Simulation summary

Within MACE-MPA-0 (machine-learned potential), Pt8In (I4/mmm) is found to have an incompressibility of 223 GPa.

Within DFT (PBEsol), Hf3ZrTi4Ge4 (Amm2) is found to have a cell volume per atom of 17.3 A^3/atom.

Within HSE06 hybrid DFT, RaCa2As2 (P-3m1) is found to have a computed Eg of 2.12 eV.

A (101) slab of Pd5Cu4 (I4/mmm) (10.1 Å thick film) was studied in PET-OMat-S (machine-learned potential), where its γ_surf equals 1.54 J m⁻².

Within DD-r2SCANH+SOC, Hf2SnGeO8 (Cmm2) is found to have a computed widest gap in the density of states around EF of 5.397 eV and a computed energy gap between occupied and unoccupied states of 5.397 eV.

Within MACE-MPA-0 (machine-learned potential), a Fe-for-Co substitution (Fe_Co) in L21 MnCo2Al (sublattice concentration 1/16) is found to have an energy of substitution of 0.35 eV.

An In-for-Ti substitution (In_Ti) in gamma-CuTi-type TiAg (sublattice concentration 1/16) was studied in vdW-DF-cx (remark: doubtful: it includes the strain energy of another functional's geometry), where its energy of substitution equals 0.30 eV.

Within HSE06 hybrid DFT, Hf6Ni2CO (C2/m) is found to have a density of states within about 0.4 eV of the Fermi energy of 0.355 states/eV per atom.

Cd substituting for Ge in orthorhombic Cu2GeSe3 (Imm2) (1 in 5) was studied in HSE06 hybrid DFT, where its energy of substitution equals 0.20 eV.

A neutral H interstitial defect (H_i) in Cd6SSe5 (Cmmm) (supercell of 24 atoms) was studied in HSEsol, where its density of states within about 0.4 eV of the Fermi energy equals 0.062 states/eV per atom.

A neutral Eu vacancy in Eu2Hf2O7 (Fd-3m) (44-atom cell) was studied in DFT (PBEsol), where its average outward breathing displacement of the defect's nearest neighbours equals 0.237 angstrom and its largest displacement magnitude among host-lattice atoms equals 0.391 angstrom.

Zr4Nb4BiSb3 (Amm2) was studied in PET-OMat-S (machine-learned potential), where its maximum zone-centre vibrational frequency of the computational cell equals 248.3 cm⁻¹ and its enthalpy of mixing ΔH_mix from the I4/mmm end members ZrNbSb and ZrNbBi equals 7.475 meV atom⁻¹.